First-principles data

θ-alumina in C2/m, no. 12, aluminum vacancy, charge -2, spin 1/2, on the Al site with 4 O at a mean 1.77 Å, about Cs symmetry, nucleus: Al with 4 O at 1.75 to 1.77 Å, 4.31 Å from the atom with the most spin, mean of 2 alike / DD-PBE0 on HSE06 geometries (remark: the isotropic part lacks core polarization) / isotropic ²⁷Al HFCC: 0.69 MHz / ²⁷Al dipolar hyperfine coupling b (A∥ = a_iso + 2b): 0.34 MHz
wurtzite AlN in P63mc, interstitial H next to interstitial H, charge -1, spin 1/2, about C3v symmetry, nucleus: Al with 4 N at 1.88 to 1.89 Å, 3.83 Å from the atom with the most spin, mean of 3 alike / PBEsol on HSE06 geometries (remark: this charge is never the stable one; the isotropic part lacks core polarization) / isotropic ²⁷Al HFCC: 4.26 MHz / ²⁷Al dipolar hyperfine coupling b (A∥ = a_iso + 2b): 0.57 MHz